Computed values

Fe2O6Sr (P-31m) / PBEsol (remark: not the ground state) / formation enthalpy: -1.58 eV per atom
Mg3Hg3Se2Te4 (P3m1) / r²SCAN / lowest zone-centre optic mode frequency (negative when imaginary): 15.72 cm^-1
As2BaO8V (C2/m), 10 GPa / HSE06 / net spin moment: 0.08 Bohr magnetons per atom
AgCdSbS4 (C2), C2 order / HSE06 / formation enthalpy: -0.10 eV per atom